Formula, Space group, Functional, Result, lab value
KSi2BS6, P1, r2SCAN, D_calc 1.82 g/cc; ΔE vs. competing phases 56 meV per atom; E_coh 4.22 eV per atom, -
Ba3Pb3V4O16, "P1, triclinic", r2SCAN, D_calc 6.14 g/cc; ΔE vs. competing phases 15 meV per atom; E_coh 5.62 eV per atom, -
Ag2Se, Cmcm, r2SCAN, D_calc 7.13 g/cc; ΔE vs. competing phases 18 meV per atom; E_coh 2.87 eV per atom, "Ag2Se (P212121): cohesive energy 2.91 eV per atom (heats of formation); Ag2Se (orthorhombic, P212121): density 8.2 g/cm³"
NaCu4O(PO4)2Cl, "P2_1/c, monoclinic", r²SCAN+rVV10, D_calc 4.16 g/cc; ΔE vs. competing phases 4 meV per atom; E_coh 4.69 eV per atom, -
PbO2, Pnma, r²SCAN+rVV10, D_calc 9.45 g/cc; ΔE vs. competing phases 71 meV per atom; E_coh 3.89 eV per atom, "PbO2 (P42/mnm): cohesive energy 970.7 kJ/mol, or 3.354 eV per atom (standard enthalpy of atomisation at 298 K); PbO2 (plattnerite, P42/mnm): density 9.64 g/cm³"
K2CaSnI6, P21/m, r2SCAN, D_calc 3.05 g/cc; ΔE vs. competing phases 36 meV per atom; E_coh 2.83 eV per atom, -
Tl2Zr(BO3)2, "R-3m, rhombohedral", r²SCAN+rVV10, D_calc 6.68 g/cc; ΔE vs. competing phases 0 meV per atom; E_coh 6.15 eV per atom, -
D024 TiNi3, -, r2SCAN, D_calc 8.17 g/cc; ΔE vs. competing phases -101 meV per atom; E_coh 5.13 eV per atom; density of states at the Fermi level 0.17 per eV per atom, -
U3IrPt2Sn3, "P-62m, hexagonal", PBE, D_calc 13.89 g/cc; ΔE vs. competing phases 26 meV per atom; E_coh 5.67 eV per atom; density of states at the Fermi level 2.06 per eV per atom, -
NaTe, "Im-3m, cubic", PBE, D_calc 2.19 g/cc; ΔE vs. competing phases 213 meV per atom; E_coh 2.26 eV per atom, -
Ba5Te3I4, "C2/m, monoclinic", r2SCAN, D_calc 4.51 g/cc; E_coh 3.85 eV per atom, -
ReNiAl2, "I4/mmm, tetragonal", r2SCAN, D_calc 9.52 g/cc; E_coh 5.19 eV per atom; density of states at the Fermi level 0.41 per eV per atom, -